First-principles data

Q: What does Boltzmann equation in PET-MAD, on a structure that the potential relaxed and DFT didn't give for NaHg2O2Br (P6222) (temperature: 300)?
A: The direction-averaged lattice thermal conductivity at 300 K from the phonon BTE with a machine-learning interatomic potential is 1.26 W/m·K, the lattice thermal conductivity along the most conductive direction at 300 K from the Boltzmann transport equation with a machine-learned potential is 1.60 W/m·K, the lattice thermal conductivity along the least conductive direction at 300 K (BTE, machine-learned potential) is 0.60 W/m·K, the κ$_L$,max/κ$_L$,min at 300 K (MLIP, BTE) is 2.67, the isotopically pure mean κ$_L$ at 300 K (MLIP, BTE) is 1.27 W/m·K and the MLIP-predicted mean relative line width of the phonon modes at 300 K from the Peierls-Boltzmann equation is 6.2 %.

Task: estimate the Boltzmann equation in PET-MAD, on a structure that the potential relaxed and DFT didn't result for Ga1 Na1 O4 Sn1 (#59) (temperature: 300).
Answer: direction-averaged lattice thermal conductivity at 300 K from the phonon BTE with a machine-learning interatomic potential 5.00 W/m·K, lattice thermal conductivity along the most conductive direction at 300 K from the Boltzmann transport equation with a machine-learned potential 7.26 W/m·K, lattice thermal conductivity along the least conductive direction at 300 K (BTE, machine-learned potential) 1.76 W/m·K, κ$_L$,max/κ$_L$,min at 300 K (MLIP, BTE) 4.12, isotopically pure mean κ$_L$ at 300 K (MLIP, BTE) 5.03 W/m·K and MLIP-predicted mean relative line width of the phonon modes at 300 K from the Peierls-Boltzmann equation 3.0 %

Task: estimate the Boltzmann equation in PET-OMat, on a structure that the potential relaxed and DFT didn't result for BaCo2O4 (P21/m) (temperature: 300).
Answer: direction-averaged lattice thermal conductivity at 300 K from the phonon BTE with a machine-learning interatomic potential 14.98 W/m·K, lattice thermal conductivity along the most conductive direction at 300 K from the Boltzmann transport equation with a machine-learned potential 20.37 W/m·K, lattice thermal conductivity along the least conductive direction at 300 K (BTE, machine-learned potential) 5.30 W/m·K, κ$_L$,max/κ$_L$,min at 300 K (MLIP, BTE) 3.84, isotopically pure mean κ$_L$ at 300 K (MLIP, BTE) 15.01 W/m·K and MLIP-predicted mean relative line width of the phonon modes at 300 K from the Peierls-Boltzmann equation 1.0 %

Task: estimate the Boltzmann equation in PET-OMat, on a structure that the potential relaxed and DFT didn't result for TiFeOsSi (P4/nmm) (temperature: 300).
Answer: direction-averaged lattice thermal conductivity at 300 K from the phonon BTE with a machine-learning interatomic potential 16.90 W/m·K, lattice thermal conductivity along the most conductive direction at 300 K from the Boltzmann transport equation with a machine-learned potential 18.76 W/m·K, lattice thermal conductivity along the least conductive direction at 300 K (BTE, machine-learned potential) 13.18 W/m·K, κ$_L$,max/κ$_L$,min at 300 K (MLIP, BTE) 1.42, isotopically pure mean κ$_L$ at 300 K (MLIP, BTE) 17.57 W/m·K and MLIP-predicted mean relative line width of the phonon modes at 300 K from the Peierls-Boltzmann equation 0.5 %

Q: What does Boltzmann equation in PET-MAD, on a structure that the potential relaxed and DFT didn't give for Ag1 O2 Rh1 (#166) (temperature: 300)?
A: The direction-averaged lattice thermal conductivity at 300 K from the phonon BTE with a machine-learning interatomic potential is 56.11 W/m·K, the lattice thermal conductivity along the most conductive direction at 300 K from the Boltzmann transport equation with a machine-learned potential is 63.24 W/m·K, the lattice thermal conductivity along the least conductive direction at 300 K (BTE, machine-learned potential) is 41.86 W/m·K, the κ$_L$,max/κ$_L$,min at 300 K (MLIP, BTE) is 1.51, the isotopically pure mean κ$_L$ at 300 K (MLIP, BTE) is 56.83 W/m·K and the MLIP-predicted mean relative line width of the phonon modes at 300 K from the Peierls-Boltzmann equation is 0.8 %.

Q: What does Boltzmann equation in PET-MAD, on a structure that the potential relaxed and DFT didn't give for Rb2 S4 Zn3 (#21) (temperature: 300)?
A: The direction-averaged lattice thermal conductivity at 300 K from the phonon BTE with a machine-learning interatomic potential is 1.25 W/m·K, the lattice thermal conductivity along the most conductive direction at 300 K from the Boltzmann transport equation with a machine-learned potential is 1.48 W/m·K, the lattice thermal conductivity along the least conductive direction at 300 K (BTE, machine-learned potential) is 0.87 W/m·K, the κ$_L$,max/κ$_L$,min at 300 K (MLIP, BTE) is 1.70, the isotopically pure mean κ$_L$ at 300 K (MLIP, BTE) is 1.26 W/m·K and the MLIP-predicted mean relative line width of the phonon modes at 300 K from the Peierls-Boltzmann equation is 4.0 %.

Q: What does Boltzmann equation in PET-MAD (on a structure that the potential relaxed and DFT didn't) give for cadmium carbodiimide (CdCN$_2$) (#194) (temperature: 300)?
A: The direction-averaged lattice thermal conductivity at 300 K from the phonon BTE with a machine-learning interatomic potential is 5.40 W/m·K, the lattice thermal conductivity along the most conductive direction at 300 K from the Boltzmann transport equation with a machine-learned potential is 6.00 W/m·K, the lattice thermal conductivity along the least conductive direction at 300 K (BTE, machine-learned potential) is 5.10 W/m·K, the κ$_L$,max/κ$_L$,min at 300 K (MLIP, BTE) is 1.17, the isotopically pure mean κ$_L$ at 300 K (MLIP, BTE) is 5.50 W/m·K and the MLIP-predicted mean relative line width of the phonon modes at 300 K from the Peierls-Boltzmann equation is 4.2 %.

Q: What does Boltzmann equation in PET-MAD (on a structure that the potential relaxed and DFT didn't) give for iron diarsenide (FeAs$_2$) (#58) (temperature: 300)?
A: The direction-averaged lattice thermal conductivity at 300 K from the phonon BTE with a machine-learning interatomic potential is 35.60 W/m·K, the lattice thermal conductivity along the most conductive direction at 300 K from the Boltzmann transport equation with a machine-learned potential is 39.20 W/m·K, the lattice thermal conductivity along the least conductive direction at 300 K (BTE, machine-learned potential) is 32.3 W/m·K, the κ$_L$,max/κ$_L$,min at 300 K (MLIP, BTE) is 1.21, the isotopically pure mean κ$_L$ at 300 K (MLIP, BTE) is 35.80 W/m·K and the MLIP-predicted mean relative line width of the phonon modes at 300 K from the Peierls-Boltzmann equation is 0.3 %.